DFT results

## Sr2TaNO3 [No. 63], -3.6% (010) biaxial strain
PBEsol results
remark: doubtful: two programs disagree under PBEsol
ΔE vs. the undeformed cell: 33.21 meV atom⁻¹

## Cs2KZrOH5 [No. 107], uniaxial strain ∥ [100]: -1%
r2SCAN results
ΔE vs. the undeformed cell: 0.203 meV atom⁻¹
longitudinal stress in uniaxial tension (+) or compression (−): -0.318 GPa

## BiSbSeTe2 [No. 10], uniaxial strain ∥ [010]: -1.5%
LDA results
ΔE vs. the undeformed cell: 1.287 meV atom⁻¹
longitudinal stress in uniaxial tension (+) or compression (−): -0.912 GPa

## Rb2BiSbO4 [C2], +3% uniaxial strain along [100], other dimensions held
CHGNet 0.3.0+D3(BJ) (machine-learned potential) results
ΔE vs. the undeformed cell: 1.882 meV atom⁻¹
longitudinal stress in uniaxial tension (+) or compression (−): 0.918 GPa

## Pb6SSe5 [No. 12], +0.5% (100) biaxial strain
r2SCAN results
ΔE vs. the undeformed cell: 0.328 meV atom⁻¹
mean in-plane stress σ∥ (positive = tensile): 0.367 GPa

## Rb2In2PbSn [No. 99], sheared by +3.6% between the [001] and [110] axes
HISS results
ΔE vs. the undeformed cell: 0.865 meV atom⁻¹
τ_shear: 0.233 GPa

## ThSe2Cl2 [C2/m], -3% biaxial strain in the (001) plane
rVV10 results
ΔE vs. the undeformed cell: 11.07 meV atom⁻¹
mean in-plane stress σ∥ (positive = tensile): -2.052 GPa

## Cs2MgI2Cl2 [I4/mmm], -2.25% uniaxial strain along [100]
LDA results
ΔE vs. the undeformed cell: 1.591 meV atom⁻¹
longitudinal stress in uniaxial tension (+) or compression (−): -0.679 GPa

## HgMgSe2 [Pmc21], +2.4% biaxial strain in the (001) plane
vdW-DF3-opt1 results
ΔE vs. the undeformed cell: 7.309 meV atom⁻¹
mean in-plane stress σ∥ (positive = tensile): 1.759 GPa

## chalcopyrite CuInS2 [No. 122], biaxially strained by -3% in the (100) plane, cell otherwise fixed
WC results
ΔE vs. the undeformed cell: 21.49 meV atom⁻¹
mean in-plane stress σ∥ (positive = tensile): -5.658 GPa

## IrIn6 [No. 123], -2% (001) biaxial strain
PET-OMAD-S (machine-learned potential) results
ΔE vs. the undeformed cell: 6.413 meV atom⁻¹
mean in-plane stress σ∥ (positive = tensile): -2.125 GPa

## chalcopyrite CuBSe2 [No. 122], uniaxial strain ∥ [110]: +1.5%
PBEsol results
ΔE vs. the undeformed cell: 1.645 meV atom⁻¹
longitudinal stress in uniaxial tension (+) or compression (−): 2.100 GPa

## W, uniaxial strain ∥ [111]: -0.5%
PET-OMat-S (machine-learned potential) results
ΔE vs. the undeformed cell: 0.439 meV atom⁻¹
longitudinal stress in uniaxial tension (+) or compression (−): -1.792 GPa

## Ca3CdO4 [No. 47], -1% (001) biaxial strain
PBEsol results
ΔE vs. the undeformed cell: 2.053 meV atom⁻¹
mean in-plane stress σ∥ (positive = tensile): -2.494 GPa

## YScGaN3 [P3m1], +1.5% uniaxial strain along [1-100]
LDA results
ΔE vs. the undeformed cell: 1.463 meV atom⁻¹
longitudinal stress in uniaxial tension (+) or compression (−): 2.845 GPa

## Al2CO [P-4m2], +1% biaxial strain in the (001) plane
r2SCAN results
ΔE vs. the undeformed cell: 1.615 meV atom⁻¹
mean in-plane stress σ∥ (positive = tensile): 2.405 GPa

## Cs2AuAs [No. 63], +1.5% (001) biaxial strain
PBEsol results
ΔE vs. the undeformed cell: 1.724 meV atom⁻¹
mean in-plane stress σ∥ (positive = tensile): 0.511 GPa

## tetragonal AgInSe2, uniaxial strain ∥ [110]: -1.5%
PET-OMAD-S (machine-learned potential) results
ΔE vs. the undeformed cell: 0.792 meV atom⁻¹
longitudinal stress in uniaxial tension (+) or compression (−): -0.614 GPa

## Sr2OI2 [Ibam], -1% biaxial strain in the (100) plane
r2SCAN+D4 results
ΔE vs. the undeformed cell: 0.838 meV atom⁻¹
mean in-plane stress σ∥ (positive = tensile): -0.424 GPa

## GaAl2P3 [No. 119], -1% (001) biaxial strain
PBEsol+D3(BJ) results
ΔE vs. the undeformed cell: 1.685 meV atom⁻¹
mean in-plane stress σ∥ (positive = tensile): -1.348 GPa

## wurtzite InP [No. 186], -3% (10-10) biaxial strain
PET-OMAD-S (machine-learned potential) results
ΔE vs. the undeformed cell: 16.79 meV atom⁻¹
mean in-plane stress σ∥ (positive = tensile): -3.601 GPa

## TaRu5Si4 [No. 123], +1.5% (110) biaxial strain
PBEsol results
remark: doubtful
ΔE vs. the undeformed cell: 7.258 meV atom⁻¹

## ordered Cd0.8Hg0.2S0.2Se0.8 [No. 160], -0.8% (0001) biaxial strain
r2SCAN results
ΔE vs. the undeformed cell: 0.983 meV atom⁻¹
mean in-plane stress σ∥ (positive = tensile): -0.698 GPa

## zinc-blende BeS [No. 216], +0.75% (110) biaxial strain
PBEsol results
ΔE vs. the undeformed cell: 0.904 meV atom⁻¹
mean in-plane stress σ∥ (positive = tensile): 1.626 GPa